Relaxed structures from a DFT study of an As vacancy near the interface of pseudomorphic In0.5Al0.5As on In0.5Ga0.5As(001)

They can include metastable forms and reference structures, such as a clean host or a free molecule. Learned potentials proposed many of the starting structures, and made any amorphous part.

A periodic cell (Al24As95Ga24In48, charge -1), relaxed in r2SCAN:
191
Lattice="11.8138 0 0 0 11.8138 0 0 0 35.1779" pbc="T T T"
As 4.322 1.453 0.703
As 10.228 1.455 0.701
As 1.615 4.427 0.702
As 7.521 4.428 0.703
As 4.321 7.361 0.7
As 10.227 7.362 0.702
As 1.615 10.334 0.703
As 7.523 10.334 0.7
Ga 2.967 2.934 2.169
Ga 8.875 2.935 2.169
In 0.014 5.89 2.181
In 5.92 5.892 2.182
Ga 2.969 8.84 2.169
Ga 8.874 8.843 2.169
In 0.015 11.799 2.182
In 5.924 11.795 2.182
As 1.618 1.457 3.643
As 7.525 1.456 3.642
As 4.334 4.396 3.639
As 10.243 4.395 3.639
As 1.618 7.362 3.641
As 7.522 7.365 3.642
As 4.342 10.296 3.639
As 10.242 10.305 3.638
In 0.021 2.921 5.127
In 5.928 2.923 5.12
Ga 2.975 5.872 5.106
Ga 8.881 5.872 5.1
In 0.022 8.831 5.119
In 5.929 8.823 5.135
Ga 2.985 11.776 5.097
Ga 8.887 11.783 5.107
As 4.345 1.424 6.572
As 10.252 1.426 6.584
As 1.625 4.397 6.582
As 7.531 4.396 6.574
As 4.346 7.317 6.589
As 10.249 7.333 6.568
As 1.635 10.3 6.567
As 7.533 10.309 6.58
Ga 2.983 2.896 8.04
Ga 8.884 2.909 8.046
Ga 2.985 8.808 8.04
Ga 8.892 8.81 8.035
In 5.933 5.835 8.081
In 0.021 5.862 8.06
In 0.053 11.77 8.053
In 5.949 11.785 8.07
As 1.633 1.439 9.528
As 7.542 1.447 9.535
As 4.373 4.3 9.534
As 10.248 4.371 9.513
As 1.633 7.329 9.515
As 7.532 7.338 9.502
As 4.344 10.286 9.5
As 10.271 10.281 9.487
Ga 2.983 5.784 10.939
In 0.024 2.904 11.009
Ga 8.882 5.849 10.977
In 0.009 8.791 10.983
In 5.97 8.853 10.976
Ga 3.037 11.792 10.984
Ga 8.92 11.763 10.972
In 5.93 2.823 11.107
As 4.4 7.252 12.366
As 10.245 7.311 12.445
As 1.604 10.342 12.433
As 7.578 10.306 12.417
As 10.262 1.419 12.469
As 1.653 4.346 12.466
As 7.514 4.412 12.465
As 4.403 1.271 12.592
Ga 2.712 8.506 13.551
Ga 8.861 2.907 13.919
In 0.009 5.818 13.904
Ga 8.826 8.764 13.911
Ga 3.004 2.837 13.951
In 6.009 5.923 14.026
In 0.038 11.802 14.016
In 5.872 11.371 14.142
As 7.432 1.435 15.312
As 4.32 4.417 15.362
As 10.226 4.387 15.387
As 1.566 7.396 15.37
As 10.162 10.332 15.355
As 1.745 1.337 15.48
As 7.353 7.593 15.5
In 5.231 9.798 16.523
Ga 8.793 5.985 16.739
Ga 8.8 0.043 16.822
In 0.072 2.906 16.828
In 5.91 2.938 16.843
Ga 3.007 5.953 16.819
In 11.776 8.932 16.844
Ga 3.183 11.605 17.043
As 4.339 7.626 18.078
As 7.342 10.378 18.172
As 10.183 1.523 18.278
As 1.585 4.507 18.27
As 7.484 4.498 18.254
As 10.172 7.411 18.258
As 4.294 1.575 18.395
As 1.493 10.38 18.387
In 5.86 6.069 19.602
Al 8.747 8.913 19.643
Al 8.836 3.026 19.719
In 11.778 5.964 19.736
Al 2.914 8.87 19.709
In 5.927 0.076 19.782
In 11.723 0.063 19.802
Al 2.934 3.068 19.772
As 1.574 1.548 21.21
As 7.51 1.567 21.236
As 10.192 4.473 21.21
As 4.303 4.574 21.175
As 1.573 7.428 21.216
As 7.464 7.444 21.177
As 4.273 10.373 21.184
As 10.099 10.359 21.19
Al 2.931 0.044 22.641
In 5.873 3.053 22.644
Al 8.825 5.963 22.638
In 11.76 8.918 22.641
Al 8.821 0.048 22.677
In 11.789 3.002 22.688
Al 2.931 5.972 22.675
In 5.871 8.915 22.659
As 4.286 1.53 24.11
As 10.192 1.506 24.149
As 1.587 4.484 24.145
As 7.49 4.494 24.138
As 10.183 7.421 24.128
As 1.568 10.388 24.119
As 7.473 10.385 24.147
As 4.287 7.431 24.151
In 11.799 0.037 25.613
In 5.875 0.055 25.6
Al 2.937 2.99 25.588
Al 8.837 2.995 25.589
In 5.888 5.953 25.614
In 11.789 5.953 25.603
Al 2.923 8.909 25.586
Al 8.836 8.899 25.59
As 1.595 1.517 27.074
As 7.494 1.519 27.071
As 4.293 4.451 27.073
As 10.198 4.455 27.07
As 1.587 7.427 27.071
As 7.498 7.427 27.079
As 4.283 10.369 27.068
As 10.198 10.357 27.073
Al 2.94 0.028 28.532
Al 8.847 0.027 28.524
In 5.894 2.982 28.549
In 11.801 2.982 28.544
Al 2.94 5.934 28.523
Al 8.849 5.933 28.529
In 5.889 8.896 28.541
In 11.799 8.888 28.549
As 4.3 1.485 30.012
As 10.207 1.485 30.005
As 1.599 4.458 30.008
As 7.507 4.457 30.011
As 4.299 7.394 30.004
As 10.207 7.391 30.011
As 1.598 10.364 30.011
As 7.504 10.366 30.008
In 5.903 0.014 31.487
In 11.809 0.015 31.485
Al 2.95 2.966 31.466
Al 8.857 2.965 31.465
In 5.902 5.923 31.483
In 11.81 5.92 31.486
Al 2.949 8.872 31.465
Al 8.855 8.873 31.464
As 1.607 1.489 32.946
As 7.515 1.489 32.947
As 4.31 4.424 32.944
As 10.217 4.423 32.945
As 1.608 7.395 32.946
As 7.514 7.396 32.945
As 4.309 10.33 32.945
As 10.216 10.33 32.944
In 0.005 2.952 34.425
In 5.911 2.953 34.426
Al 2.959 5.903 34.403
Al 8.865 5.904 34.403
In 0.004 8.86 34.425
In 5.912 8.859 34.425
Al 2.959 11.81 34.404
Al 8.867 11.811 34.403

A periodic cell (Al24As95Ga24In48, net moment 1 μB), relaxed in r2SCAN:
191
Lattice="11.8138 0 0 0 11.8138 0 0 0 35.1779" pbc="T T T"
As 4.314 1.455 0.709
As 10.219 1.458 0.704
As 1.606 4.428 0.705
As 7.514 4.428 0.706
As 4.312 7.364 0.703
As 10.22 7.364 0.706
As 1.608 10.334 0.706
As 7.513 10.335 0.705
Ga 2.956 2.935 2.169
Ga 8.864 2.936 2.17
In 0.003 5.888 2.183
In 5.908 5.89 2.179
Ga 2.958 8.84 2.17
Ga 8.863 8.843 2.169
In 0.003 11.797 2.179
In 5.911 11.793 2.187
As 1.6 1.458 3.644
As 7.511 1.458 3.647
As 4.319 4.4 3.641
As 10.227 4.398 3.647
As 1.604 7.363 3.647
As 7.507 7.365 3.643
As 4.323 10.297 3.649
As 10.227 10.309 3.641
In 0.002 2.919 5.126
In 5.91 2.925 5.117
Ga 2.959 5.872 5.106
Ga 8.861 5.875 5.102
In 0.004 8.832 5.115
In 5.911 8.818 5.132
Ga 2.959 11.78 5.098
Ga 8.87 11.784 5.106
As 4.32 1.429 6.572
As 10.23 1.43 6.593
As 1.606 4.395 6.585
As 7.507 4.399 6.581
As 4.327 7.317 6.596
As 10.225 7.342 6.571
As 1.603 10.307 6.577
As 7.511 10.309 6.579
Ga 2.96 2.894 8.04
Ga 8.858 2.911 8.045
In 11.811 5.863 8.045
Ga 2.963 8.815 8.029
Ga 8.866 8.816 8.034
In 5.907 5.83 8.088
In 0.017 11.771 8.068
In 5.918 11.781 8.053
As 1.616 1.433 9.539
As 7.502 1.442 9.53
As 10.224 4.378 9.509
As 1.606 7.337 9.499
As 7.504 7.346 9.509
As 4.32 10.29 9.501
As 10.216 10.294 9.515
As 4.345 4.291 9.551
Ga 2.948 5.799 10.917
In 11.811 2.905 10.991
Ga 8.857 5.855 10.962
In 11.803 8.801 10.961
In 5.947 8.865 10.974
Ga 3.014 11.78 10.992
Ga 8.849 11.773 10.994
In 5.897 2.795 11.112
As 1.615 4.371 12.441
As 7.49 4.398 12.445
As 4.359 7.273 12.355
As 10.226 7.322 12.427
As 1.575 10.341 12.439
As 10.219 1.433 12.453
As 7.481 10.338 12.482
As 4.366 1.251 12.637
Ga 2.668 8.502 13.558
Ga 2.966 2.881 13.913
Ga 8.827 2.906 13.906
In 11.792 5.827 13.896
Ga 8.851 8.816 13.862
In 5.936 5.877 13.956
In 11.8 11.809 13.979
In 5.806 11.414 14.297
As 7.439 1.44 15.356
As 1.612 1.465 15.404
As 4.305 4.405 15.364
As 10.171 4.417 15.373
As 1.547 7.376 15.371
As 7.438 7.474 15.376
As 10.166 10.33 15.364
In 5.758 9.321 16.448
Ga 8.839 0.054 16.841
In 0.013 2.989 16.844
Ga 3.006 5.951 16.807
Ga 8.823 5.969 16.808
In 11.796 8.933 16.843
Ga 3.073 11.797 16.841
In 5.918 2.961 16.855
As 4.358 7.608 18.084
As 7.439 10.384 18.239
As 4.304 1.545 18.346
As 10.215 1.523 18.295
As 1.607 4.51 18.276
As 7.491 4.497 18.281
As 10.207 7.415 18.275
As 1.586 10.403 18.292
In 5.884 6.071 19.642
Al 8.853 3.013 19.739
Al 2.955 8.91 19.691
Al 8.819 8.909 19.697
In 5.914 0.057 19.772
In 11.803 0.055 19.774
Al 2.956 3.046 19.758
In 11.81 5.961 19.76
As 1.605 1.549 21.211
As 7.512 1.548 21.22
As 10.212 4.468 21.213
As 4.321 4.557 21.166
As 7.495 7.45 21.194
As 1.613 7.452 21.191
As 4.296 10.369 21.199
As 10.176 10.37 21.192
Al 2.953 0.047 22.655
Al 8.852 0.047 22.668
In 5.896 3.044 22.652
In 11.81 2.998 22.696
Al 2.953 5.974 22.662
Al 8.85 5.957 22.652
In 5.897 8.912 22.683
In 11.805 8.915 22.661
As 4.308 1.53 24.115
As 10.21 1.504 24.146
As 1.608 4.491 24.136
As 7.508 4.49 24.138
As 4.304 7.423 24.15
As 10.211 7.419 24.127
As 1.597 10.393 24.131
As 7.504 10.391 24.143
In 11.812 0.036 25.622
In 5.899 0.053 25.607
Al 2.953 2.994 25.589
Al 8.855 2.992 25.593
In 5.903 5.947 25.622
In 11.809 5.949 25.612
Al 2.946 8.905 25.595
Al 8.858 8.898 25.591
As 1.607 1.522 27.072
As 7.509 1.521 27.074
As 4.305 4.45 27.075
As 10.212 4.453 27.071
As 1.602 7.428 27.073
As 7.513 7.428 27.075
As 4.303 10.368 27.068
As 10.212 10.355 27.075
Al 2.952 0.029 28.531
Al 8.858 0.025 28.529
Al 2.951 5.933 28.528
Al 8.859 5.932 28.53
In 5.903 8.892 28.548
In 5.904 2.979 28.556
In 11.812 2.98 28.551
In 11.811 8.885 28.556
As 4.306 1.485 30.013
As 10.214 1.485 30.009
As 1.606 4.459 30.01
As 7.514 4.459 30.011
As 4.307 7.394 30.007
As 10.213 7.39 30.012
As 1.607 10.367 30.01
As 7.512 10.366 30.01
In -0.001 0.012 31.489
In 5.906 0.012 31.49
Al 2.953 2.965 31.469
Al 8.861 2.965 31.467
In -0.001 5.918 31.49
In 5.906 5.92 31.488
Al 2.953 8.872 31.467
Al 8.859 8.872 31.468
As 1.608 1.49 32.949
As 7.514 1.49 32.948
As 4.31 4.425 32.948
As 10.216 4.425 32.948
As 1.608 7.397 32.947
As 7.514 7.397 32.948
As 4.309 10.332 32.948
As 10.216 10.332 32.948
In 5.907 2.95 34.428
In 0.001 2.951 34.426
Al 2.954 5.904 34.405
Al 8.862 5.904 34.406
In 0.001 8.857 34.426
In 5.907 8.858 34.426
Al 2.955 11.81 34.407
Al 8.861 11.811 34.406

A periodic cell (Al24As95Ga24In48, net moment 1 μB), relaxed in r2SCAN:
191
Lattice="11.8138 0 0 0 11.8138 0 0 0 35.1779" pbc="T T T"
As 4.321 1.456 0.714
As 10.226 1.459 0.708
As 1.614 4.431 0.711
As 7.521 4.431 0.711
As 4.32 7.364 0.708
As 10.227 7.365 0.712
As 1.614 10.337 0.712
As 7.52 10.338 0.711
Ga 2.963 2.938 2.178
Ga 8.872 2.938 2.177
In 0.01 5.891 2.193
In 5.916 5.892 2.188
Ga 2.966 8.842 2.176
Ga 8.871 8.846 2.177
In 0.009 11.8 2.187
In 5.915 11.794 2.197
As 7.518 1.462 3.65
As 4.327 4.403 3.649
As 7.514 7.368 3.649
As 10.234 10.311 3.648
As 1.606 1.461 3.65
As 10.235 4.4 3.653
As 1.612 7.368 3.652
As 4.327 10.297 3.656
In 0.011 2.924 5.136
In 5.918 2.925 5.126
Ga 2.968 5.878 5.116
Ga 8.869 5.88 5.11
In 0.013 8.837 5.125
In 5.918 8.82 5.142
Ga 2.961 11.78 5.108
Ga 8.874 11.787 5.114
As 4.329 1.425 6.574
As 10.236 1.432 6.598
As 1.616 4.4 6.591
As 7.514 4.403 6.586
As 4.333 7.324 6.607
As 10.234 7.348 6.579
As 1.604 10.313 6.593
As 7.516 10.313 6.586
Ga 2.973 2.896 8.041
Ga 2.971 8.826 8.047
Ga 8.878 8.826 8.045
Ga 8.866 2.915 8.05
In 5.913 5.832 8.097
In 0.012 5.875 8.053
In 0.008 11.77 8.089
In 5.914 11.772 8.065
As 1.623 1.438 9.537
As 7.506 1.439 9.528
As 10.237 4.384 9.51
As 1.615 7.346 9.513
As 7.515 7.353 9.508
As 4.321 10.296 9.528
As 10.221 10.288 9.548
As 4.345 4.297 9.554
Ga 2.974 5.829 10.939
In 0.012 2.911 10.988
Ga 8.871 5.866 10.958
In 0.04 8.824 11.004
In 5.93 8.824 10.989
Ga 2.974 11.773 11.018
Ga 8.84 11.774 11.005
In 5.905 2.805 11.096
As 10.231 1.435 12.45
As 1.621 4.384 12.443
As 7.514 4.388 12.433
As 4.331 7.296 12.387
As 10.238 7.337 12.425
As 1.647 10.291 12.489
As 7.455 10.329 12.493
As 4.364 1.271 12.629
Ga 3.016 2.933 13.901
Ga 8.851 2.912 13.899
In 0.016 5.873 13.898
In 5.942 5.89 13.887
Ga 3.085 8.8 13.921
Ga 8.853 8.817 13.855
In 11.808 11.745 13.908
In 5.79 11.442 14.285
As 7.463 1.438 15.337
As 1.558 1.511 15.344
As 10.175 4.449 15.347
As 1.593 7.393 15.335
As 4.315 4.452 15.365
As 7.443 7.455 15.354
As 10.17 10.33 15.358
In 5.717 9.267 16.356
Ga 8.833 0.037 16.836
In 5.949 2.996 16.787
In 11.784 3.031 16.847
Ga 2.963 5.977 16.81
Ga 8.826 5.974 16.805
In 11.798 8.874 16.774
Ga 2.698 0.364 17.133
As 4.362 7.604 18.084
As 7.425 10.335 18.194
As 10.209 1.516 18.29
As 1.61 4.497 18.285
As 7.496 4.495 18.282
As 10.214 7.419 18.278
As 1.569 10.373 18.28
As 4.369 1.585 18.366
In 5.894 6.078 19.636
Al 8.856 3.009 19.737
Al 2.999 8.914 19.7
Al 8.819 8.911 19.685
In 11.791 0.069 19.788
Al 2.954 3.062 19.783
In -0.001 5.958 19.757
In 5.949 11.809 19.766
As 1.611 1.546 21.219
As 7.509 1.538 21.208
As 10.215 4.466 21.213
As 4.338 4.561 21.169
As 7.506 7.45 21.194
As 1.621 7.46 21.178
As 4.305 10.373 21.216
As 10.185 10.361 21.19
Al 8.861 0.049 22.663
Al 2.958 0.05 22.671
In 5.905 3.037 22.655
In 11.812 3.003 22.701
Al 2.958 5.98 22.657
Al 8.856 5.955 22.654
In 0.003 8.91 22.666
In 5.911 8.904 22.691
As 4.316 1.531 24.123
As 10.215 1.503 24.146
As 1.616 4.495 24.133
As 7.515 4.487 24.138
As 10.218 7.417 24.128
As 1.603 10.391 24.137
As 7.515 10.392 24.141
As 4.31 7.421 24.151
In 0.004 0.035 25.628
In 5.91 0.052 25.613
Al 2.959 2.998 25.593
Al 8.862 2.991 25.597
In 0.003 5.949 25.617
In 5.91 5.944 25.626
Al 2.954 8.903 25.6
Al 8.868 8.898 25.594
As 1.614 1.524 27.072
As 7.518 1.521 27.078
As 4.312 4.45 27.079
As 10.22 4.451 27.072
As 1.61 7.428 27.077
As 7.521 7.428 27.074
As 4.313 10.367 27.07
As 10.219 10.354 27.079
Al 2.959 0.029 28.533
Al 8.866 0.025 28.535
Al 2.958 5.934 28.535
Al 8.867 5.933 28.533
In 0.005 2.98 28.558
In 5.911 2.979 28.563
In 0.005 8.885 28.564
In 5.912 8.891 28.554
As 4.313 1.484 30.015
As 10.221 1.484 30.012
As 1.614 4.46 30.014
As 7.521 4.461 30.014
As 4.315 7.394 30.011
As 10.22 7.389 30.015
As 1.615 10.369 30.013
As 7.52 10.367 30.014
In 0.007 0.013 31.497
In 5.913 0.012 31.497
Al 2.961 2.966 31.474
Al 8.868 2.966 31.473
In 0.006 5.919 31.497
In 5.913 5.92 31.496
Al 2.961 8.874 31.472
Al 8.867 8.872 31.473
As 1.615 1.492 32.953
As 7.521 1.492 32.952
As 4.317 4.424 32.952
As 10.223 4.425 32.952
As 1.615 7.399 32.951
As 7.522 7.399 32.952
As 4.316 10.332 32.953
As 10.223 10.331 32.952
In 0.009 2.953 34.435
In 5.915 2.95 34.437
Al 2.962 5.905 34.41
Al 8.87 5.905 34.413
In 0.009 8.858 34.435
In 5.915 8.859 34.434
Al 2.962 11.812 34.413
Al 8.868 11.812 34.412

A periodic cell (Al24As95Ga24In48, charge +1), relaxed in r2SCAN:
191
Lattice="11.8138 0 0 0 11.8138 0 0 0 35.1779" pbc="T T T"
As 4.309 1.453 0.708
As 10.214 1.457 0.703
As 1.601 4.426 0.704
As 7.509 4.425 0.705
As 4.308 7.363 0.703
As 10.216 7.362 0.706
As 1.603 10.331 0.705
As 7.507 10.333 0.705
Ga 2.95 2.933 2.165
Ga 8.859 2.934 2.166
In 5.903 5.888 2.173
In 11.811 5.886 2.179
Ga 2.952 8.838 2.166
Ga 8.857 8.841 2.165
In 5.904 11.79 2.183
In 11.811 11.795 2.173
As 1.593 1.455 3.641
As 7.505 1.455 3.644
As 4.314 4.399 3.638
As 10.221 4.397 3.646
As 1.597 7.361 3.644
As 7.501 7.361 3.64
As 4.315 10.296 3.648
As 10.22 10.308 3.638
In 5.904 2.923 5.107
In 11.809 2.916 5.116
Ga 2.953 5.87 5.098
Ga 8.854 5.873 5.096
In 5.904 8.815 5.122
In 11.81 8.829 5.106
Ga 2.948 11.777 5.093
Ga 8.863 11.781 5.099
As 4.314 1.428 6.564
As 10.221 1.429 6.589
As 1.6 4.391 6.579
As 7.5 4.396 6.579
As 4.319 7.317 6.592
As 10.217 7.343 6.569
As 1.589 10.305 6.577
As 7.504 10.305 6.575
Ga 2.953 2.892 8.025
Ga 8.851 2.908 8.036
In 11.803 5.86 8.03
Ga 2.953 8.814 8.018
Ga 8.856 8.814 8.027
In 5.91 11.778 8.038
In 5.899 5.83 8.075
In 11.812 11.766 8.062
As 1.608 1.429 9.528
As 7.493 1.435 9.524
As 4.336 4.289 9.541
As 10.218 4.377 9.502
As 1.598 7.333 9.491
As 7.497 7.343 9.505
As 4.31 10.292 9.494
As 10.195 10.296 9.523
Ga 2.94 5.795 10.901
Ga 8.851 5.852 10.949
In 11.797 8.798 10.943
In 11.807 2.902 10.97
In 5.935 8.863 10.955
Ga 3.003 11.784 10.975
Ga 8.826 11.773 10.999
In 5.892 2.798 11.089
As 4.355 7.267 12.34
As 10.217 1.432 12.445
As 1.607 4.367 12.433
As 7.488 4.389 12.435
As 10.219 7.324 12.416
As 1.578 10.332 12.429
As 7.448 10.33 12.497
As 4.36 1.254 12.627
Ga 2.675 8.496 13.545
Ga 8.839 8.805 13.845
Ga 3.001 2.912 13.887
Ga 8.823 2.896 13.89
In 11.787 5.829 13.879
In 5.936 5.877 13.929
In 11.767 11.758 13.944
In 5.774 11.414 14.297
As 7.439 1.423 15.342
As 1.559 1.5 15.347
As 4.303 4.424 15.36
As 10.158 4.423 15.356
As 1.55 7.369 15.36
As 7.448 7.451 15.365
As 10.138 10.324 15.359
In 5.789 9.264 16.445
Ga 8.831 0.053 16.846
In 5.944 2.988 16.804
Ga 2.997 5.956 16.813
Ga 8.827 5.963 16.813
In 11.77 8.909 16.796
In 11.789 3.023 16.854
Ga 2.705 0.354 17.137
As 4.363 7.599 18.087
As 7.448 10.362 18.233
As 10.212 1.516 18.295
As 1.606 4.506 18.278
As 7.492 4.492 18.285
As 10.217 7.409 18.278
As 1.57 10.372 18.284
As 4.363 1.581 18.373
Al 8.853 3.008 19.745
In 5.891 6.067 19.653
Al 2.994 8.906 19.708
Al 8.829 8.9 19.701
In 5.937 0.004 19.797
In 11.787 0.066 19.802
Al 2.947 3.064 19.785
In 11.812 5.955 19.774
As 1.606 1.55 21.218
As 7.508 1.543 21.217
As 10.211 4.463 21.215
As 4.331 4.555 21.173
As 7.501 7.448 21.196
As 1.618 7.459 21.183
As 4.297 10.365 21.22
As 10.185 10.355 21.197
Al 2.951 0.049 22.674
Al 8.856 0.045 22.671
In 5.899 3.036 22.67
In 11.806 3.001 22.713
Al 2.954 5.976 22.665
Al 8.851 5.952 22.66
In 0 8.907 22.682
In 5.906 8.9 22.703
As 4.309 1.526 24.123
As 10.21 1.499 24.148
As 1.61 4.494 24.134
As 7.51 4.488 24.141
As 10.212 7.412 24.129
As 1.599 10.392 24.139
As 7.51 10.391 24.143
As 4.305 7.416 24.153
In 5.902 0.048 25.619
In 11.811 0.033 25.636
Al 2.952 2.995 25.596
Al 8.855 2.989 25.6
In 5.904 5.941 25.635
In 11.81 5.945 25.625
Al 2.948 8.901 25.603
Al 8.861 8.895 25.597
As 1.607 1.522 27.073
As 7.51 1.52 27.077
As 4.304 4.446 27.079
As 10.212 4.447 27.073
As 1.603 7.427 27.076
As 7.514 7.427 27.075
As 4.305 10.363 27.07
As 10.211 10.35 27.079
Al 2.951 0.026 28.533
Al 8.857 0.022 28.534
Al 2.95 5.931 28.534
Al 8.859 5.929 28.533
In 5.903 2.976 28.564
In 11.811 2.977 28.56
In 5.904 8.887 28.556
In 11.81 8.882 28.565
As 4.304 1.481 30.014
As 10.212 1.481 30.01
As 1.605 4.458 30.012
As 7.513 4.458 30.012
As 4.306 7.39 30.008
As 10.211 7.386 30.013
As 1.606 10.366 30.011
As 7.511 10.365 30.012
In 5.904 0.008 31.494
In 11.811 0.009 31.493
Al 2.951 2.963 31.471
Al 8.858 2.962 31.469
In 5.904 5.917 31.492
In 11.811 5.915 31.494
Al 2.951 8.87 31.468
Al 8.857 8.869 31.47
As 1.605 1.488 32.949
As 7.511 1.488 32.948
As 4.306 4.422 32.949
As 10.212 4.422 32.948
As 1.605 7.395 32.947
As 7.511 7.395 32.949
As 4.306 10.329 32.948
As 10.213 10.329 32.949
In 5.904 2.946 34.427
In 11.811 2.948 34.425
Al 2.95 5.901 34.404
Al 8.858 5.901 34.406
In 5.904 8.855 34.425
In 11.811 8.854 34.426
Al 2.951 11.808 34.407
Al 8.857 11.808 34.405

A periodic cell (Al24As95Ga24In48, charge +3), relaxed in r2SCAN:
191
Lattice="11.8138 0 0 0 11.8138 0 0 0 35.1779" pbc="T T T"
As 4.32 1.454 0.708
As 10.225 1.457 0.703
As 1.61 4.413 0.703
As 7.519 4.412 0.703
As 4.318 7.363 0.702
As 10.227 7.362 0.706
As 1.612 10.318 0.704
As 7.517 10.319 0.703
Ga 2.956 2.929 2.178
Ga 8.866 2.929 2.178
In 0.001 5.88 2.18
In 5.907 5.881 2.173
Ga 2.959 8.833 2.178
Ga 8.864 8.836 2.177
In 0.002 11.788 2.173
In 5.908 11.785 2.183
As 1.607 1.437 3.639
As 7.519 1.438 3.641
As 4.327 4.391 3.638
As 10.235 4.389 3.646
As 1.613 7.342 3.642
As 7.514 7.343 3.637
As 4.328 10.288 3.647
As 10.235 10.3 3.638
In 0.004 2.904 5.123
In 5.913 2.91 5.113
Ga 2.964 5.858 5.116
Ga 8.863 5.862 5.112
In 0.005 8.816 5.111
In 5.913 8.803 5.127
Ga 2.959 11.765 5.109
Ga 8.874 11.771 5.114
As 4.329 1.415 6.566
As 10.236 1.417 6.59
As 1.615 4.37 6.579
As 7.514 4.375 6.578
As 4.336 7.305 6.593
As 10.232 7.331 6.568
As 1.605 10.284 6.577
As 7.518 10.285 6.572
Ga 2.967 2.875 8.044
In 0 5.843 8.038
Ga 2.966 8.798 8.036
Ga 8.869 8.801 8.042
In 5.922 11.76 8.048
Ga 8.862 2.893 8.054
In 5.91 5.813 8.086
In 0.011 11.75 8.072
As 1.622 1.41 9.53
As 7.505 1.417 9.526
As 4.352 4.275 9.546
As 10.231 4.364 9.504
As 1.609 7.315 9.491
As 7.509 7.326 9.505
As 4.323 10.279 9.497
As 10.206 10.284 9.523
Ga 2.953 5.782 10.914
In 11.806 8.784 10.95
In 0.005 2.887 10.98
Ga 8.863 5.837 10.963
In 5.949 8.848 10.964
Ga 3.017 11.769 10.992
Ga 8.837 11.757 11.014
In 5.903 2.781 11.103
As 4.365 7.256 12.34
As 10.227 1.422 12.447
As 1.616 4.356 12.434
As 7.497 4.378 12.437
As 10.229 7.315 12.417
As 1.583 10.318 12.427
As 7.457 10.32 12.501
As 4.375 1.24 12.635
Ga 2.678 8.48 13.549
Ga 3.011 2.901 13.895
Ga 8.832 2.885 13.9
In 11.796 5.818 13.887
In 5.946 5.867 13.937
Ga 8.851 8.794 13.855
In 11.778 11.75 13.952
In 5.783 11.395 14.315
As 7.442 1.418 15.343
As 1.562 1.498 15.348
As 4.306 4.422 15.36
As 10.16 4.419 15.357
As 1.551 7.363 15.363
As 7.455 7.445 15.367
As 10.142 10.322 15.359
In 5.8 9.255 16.454
In 5.95 2.985 16.807
Ga 3.001 5.952 16.82
Ga 8.831 5.958 16.818
In 11.773 8.906 16.802
Ga 8.835 0.049 16.853
In 11.793 3.021 16.856
Ga 2.703 0.356 17.145
As 4.363 7.603 18.086
As 7.45 10.366 18.237
As 10.212 1.52 18.294
As 1.605 4.509 18.279
As 7.491 4.495 18.286
As 10.216 7.41 18.278
As 1.567 10.375 18.287
As 4.364 1.585 18.373
Al 8.853 3.011 19.746
In 5.892 6.073 19.652
Al 2.993 8.911 19.709
Al 8.83 8.903 19.703
In 5.937 0.01 19.798
In 11.787 0.069 19.803
Al 2.947 3.067 19.787
In 0 5.958 19.774
As 1.602 1.557 21.218
As 7.504 1.551 21.217
As 10.209 4.472 21.213
As 4.329 4.566 21.171
As 1.615 7.467 21.182
As 7.497 7.456 21.196
As 4.294 10.374 21.218
As 10.182 10.364 21.196
Al 2.948 0.058 22.673
Al 8.852 0.053 22.67
In 5.896 3.046 22.665
In 11.803 3.01 22.708
Al 2.951 5.986 22.664
Al 8.848 5.961 22.657
In 5.903 8.91 22.698
In 11.813 8.917 22.677
As 4.305 1.54 24.121
As 10.206 1.512 24.145
As 1.606 4.504 24.133
As 7.505 4.498 24.14
As 10.209 7.426 24.126
As 1.594 10.402 24.138
As 7.505 10.4 24.143
As 4.301 7.43 24.151
In 11.806 0.046 25.628
In 5.897 0.061 25.611
Al 2.947 3.007 25.594
Al 8.85 3 25.598
In 5.899 5.954 25.626
In 11.805 5.958 25.617
Al 2.943 8.913 25.602
Al 8.857 8.906 25.595
As 1.604 1.53 27.07
As 7.506 1.528 27.075
As 4.302 4.461 27.076
As 10.21 4.462 27.07
As 1.599 7.435 27.074
As 7.511 7.435 27.073
As 4.303 10.378 27.068
As 10.209 10.365 27.076
Al 2.947 0.038 28.533
Al 8.852 0.034 28.534
Al 2.946 5.942 28.534
Al 8.854 5.941 28.533
In 5.899 8.9 28.547
In 5.898 2.988 28.555
In 11.805 2.989 28.551
In 11.805 8.894 28.556
As 4.305 1.493 30.012
As 10.213 1.493 30.008
As 1.605 4.461 30.01
As 7.512 4.461 30.009
As 4.307 7.403 30.006
As 10.212 7.399 30.011
As 1.606 10.369 30.009
As 7.511 10.368 30.01
In 5.9 0.017 31.486
In 11.807 0.017 31.485
Al 2.949 2.97 31.473
Al 8.856 2.97 31.472
In 5.9 5.925 31.484
In 11.807 5.923 31.485
Al 2.949 8.878 31.471
Al 8.855 8.877 31.473
As 1.608 1.484 32.947
As 7.515 1.484 32.946
As 4.312 4.429 32.947
As 10.218 4.429 32.947
As 1.608 7.391 32.945
As 7.515 7.391 32.947
As 4.311 10.336 32.947
As 10.218 10.336 32.948
In 5.903 2.948 34.422
In 11.81 2.95 34.42
Al 2.952 5.903 34.411
Al 8.86 5.903 34.413
In 5.903 8.857 34.42
In 11.811 8.855 34.421
Al 2.953 11.81 34.413
Al 8.859 11.81 34.412
